First-principles data

We ran r2SCAN meta-GGA on a neutral Se vacancy in CaLaAsSe (R3m) (28-atom cell) and found that its avg. 1NN radial relaxation around the defect (+ outward, − inward) is 0.097 angstrom and its maximum host-atom displacement is 0.114 angstrom.
When a sheet of cadmium diiodide (P-3m1, trigonal) (4 layers) is calculated with HISS+SOC, the computed bandgap is 3.3 eV. In experiments on bulk CdI2 (phase not stated), the band gap is 3.1 eV (bulk).